{"compound": "Ti4TaC5", "space_group": "I4/m", "system": "silicon on the carbon site (next to 2 Ta and 4 Ti), sublattice concentration 1/15", "method": "PBEsol+DMFT", "maximum dynamically screened moment of a d shell in the paramagnetic state [μ_B]": 0.048, "maximum short-time (τ = 0) d-shell moment [μ_B]": 1.516}
{"compound": "AlIn3As2Sb2(11-20) slab", "space_group": "P3m1", "system": "thickness t = 10.9 Å", "method": "DFT (LDA)", "ionization energy [eV]": 4.96}
{"compound": "Zn4Cd3O7", "space_group": "Cm", "system": "neutral oxygen vacancy (site 4 of 7), 28-atom supercell", "method": "DD-r2SCANH", "computed largest eigenvalue gap in the neighborhood of the Fermi level [eV]": 2.180, "computed energy separation between the highest filled and lowest empty states [eV]": 2.180}
{"compound": "Cd3Gd(10-10) slab", "space_group": "P6_3/mmc", "system": "thickness t = 11.4 Å", "method": "DFT-PBEsol", "average nearest-neighbour interatomic distance [Å]": 3.006, "separation of the film's two opposite outermost atomic planes [Å]": 9.062, "shortest nearest-neighbor distance [Å]": 2.959}
{"compound": "Al4InBP6", "space_group": "Cm", "method": "r2SCAN-L", "remark": "doubtful: it includes the strain energy of another functional's geometry", "E_f [eV per atom]": -0.46}
{"compound": "AuAg7Ti4", "space_group": "I4mm", "method": "AM05", "DOS near EF (about ±0.4 eV) [states/eV per atom]": 0.526}
{"compound": "AlRuSr2O6", "space_group": "Fm-3m", "system": "sodium on the strontium site, sublattice concentration 1/8", "method": "DFT-HSE06", "remark": "not the ground state", "computed largest eigenvalue gap in the neighborhood of the Fermi level [eV]": 1.399, "computed energy separation between the highest filled and lowest empty states [eV]": 0.000, "net spin magnetic moment per cell [μ_B]": 11, "highest spin moment of any atom [μ_B]": 1.929}
{"compound": "Au7CuAl2", "space_group": "I4/mmm", "system": "neutral Cu-on-Al antisite, 30-atom cell", "method": "BEEF-vdW", "DOS near EF (about ±0.4 eV) [states/eV per atom]": 0.312}
{"compound": "Nb5Pt4Cu", "space_group": "P4/mmm", "system": "(110) surface, 5.9 Å film", "method": "DFT-HSE06", "remark": "doubtful", "DOS near EF (about ±0.2 eV) [states/eV per atom]": 0.689}
{"compound": "InNb3", "space_group": "P4/mmm", "method": "HISS", "DOS near EF (about ±0.4 eV) [states/eV per atom]": 0.422}
{"compound": "ZnFr2Se2", "space_group": "Ibam", "system": "mercury on the zinc site, sublattice concentration 1/6", "method": "DFT-r2SCAN", "a [Å]": 7.614, "lattice parameter b [Å]": 14.76, "cell length c [Å]": 6.826, "⟨d⟩ from the doped site to its 4 NNs [Å]": 2.711, "ΔV/V (per-atom volumes) [%]": 1.607}
{"compound": "In3Zn2", "space_group": "P6_3/mmc", "system": "mercury on the indium site (10-fold site), sublattice concentration 1/18", "method": "DFT-r2SCAN", "DOS near EF (about ±0.4 eV) [states/eV per atom]": 0.352}
{"compound": "LaRuSi2", "space_group": "P21/m", "system": "(010) surface, 6.1 Å film", "method": "vdW-DF2", "work function φ [eV]": 3.98}
{"compound": "SiSn", "space_group": "Pnnm", "system": "(010) surface, 12.7 Å film, hydrogen-capped", "method": "DFT-r2SCAN", "surface energy referenced to the bulk and molecular H2 [J/m^2]": 0.298}
{"compound": "ZnCu4Ca2Si3", "space_group": "P-4m2", "system": "neutral zinc antisite on the copper site (site 2 of 3), 30-atom supercell", "method": "DFT-r2SCAN", "DOS near EF (about ±0.4 eV) [states/eV per atom]": 0.363}
{"compound": "Pb4AgLi3Te4F4", "space_group": "I-42m", "method": "HSE12", "computed energy gap [eV]": 1.91}
{"compound": "FePt3", "space_group": "P4/mmm", "system": "Mn substituting for Fe, 1 in 8", "method": "MACE-MPA-0 (machine-learned potential)", "substitution energy [eV]": -0.64}
{"compound": "VMgGe(100) slab", "space_group": "P4/nmm", "system": "thickness t = 3.8 Å", "method": "AM05", "computed energy gap [eV]": 0.00}
{"compound": "Cu5Al2Si", "space_group": "I4/mmm", "method": "r2SCAN+D4", "DOS near EF (about ±0.2 eV) [states/eV per atom]": 0.269}
{"compound": "Zn2Cu3Ta", "space_group": "P4/mmm", "system": "neutral interstitial hydrogen atom, 24-atom supercell", "method": "DFT-HSE06", "DOS near EF (about ±0.4 eV) [states/eV per atom]": 0.280}
{"compound": "NiCo3Fe4B4", "space_group": "Amm2", "system": "molybdenum on the iron site (site 2 of 3), sublattice concentration 1/12", "method": "DFT-PBEsol", "a [Å]": 7.040, "lattice parameter b [Å]": 4.188, "cell length c [Å]": 7.022, "⟨d⟩ from the doped site to its 15 NNs [Å]": 2.498, "ΔV/V (per-atom volumes) [%]": 1.546}
{"compound": "Co4InSn4Pb3", "space_group": "Amm2", "method": "r2SCAN+rVV10", "DOS near EF (about ±0.4 eV) [states/eV per atom]": 0.650, "alloy formation enthalpy from the P4/mbm parent compounds CoInSn and CoSnPb [meV per atom]": -0.107}
{"compound": "Ca3Mg2Al", "space_group": "P4/mmm", "system": "(110) surface, 8.1 Å film", "method": "DFT-r2SCAN", "specific surface energy [J/m^2]": 0.70}
{"compound": "TlCdSbCl6", "space_group": "P312", "system": "(11-20) surface, 3.4 Å film", "method": "SCAN", "remark": "doubtful: it includes the strain energy of another functional's geometry", "specific surface energy [J/m^2]": 0.20}